DFT results

Q: What does r2SCAN+U give for Li2HfMoO6 [R3]?
A: The net moment is 0.0 μB per atom.

Task: estimate the r2SCAN result for the (0001) surface of NaPd3Tl4Pb [P6/mmm].
Answer: surface energy 0.2 J/m²

Q: What does r2SCAN give for AlLuO₃ [P6₃cm]?
A: The volume is 11 Å³ per atom.

Task: estimate the r2SCAN+rVV10 result for In₂Rh₄Ta₃Sb₃ [P4̄3m].
Answer: energy of formation -0.5 eV per atom